First-principles data

rev-vdW-DF2 gives the band of the antisymmetric C-H stretch of CH3 bonded to C (2 modes per cell) at the reacting site before the step O-Hf(NEtMe)(OH)2* + H2O → O-Hf(OH)3* + HNEtMe (earlier: Hf(NEtMe)4 binds at O-H and loses NEtMe as HNEtMe, then H2O replaces the grafted group's NEtMe with OH, releasing HNEtMe (twice)) on (101)-oriented alpha-cristobalite SiO2 with 4.9 Q3 Si-OH surface sites per nm² (1.6 nm² cell) a mean length of the stretching bonds of 1.102 Å.